Calculated properties

SiIBr (Pnma) / DFT-r2SCAN / clamped-ion dielectric permittivity ε(∞): 4.08
LiPd4InGe (P4/mmm) / DFT-r2SCAN / r2SCAN resistivity of a square wire of width 8 nm at 300 K: 15.9 μΩ-cm
MgPt2Ga (Fm-3m) / DFT-r2SCAN / heat of formation: -0.75 eV/atom
ZnBe3Te4 (P-43m) / DFT-r2SCAN (remark: without LO-TO splitting) / ω_max(Γ): 493 1/cm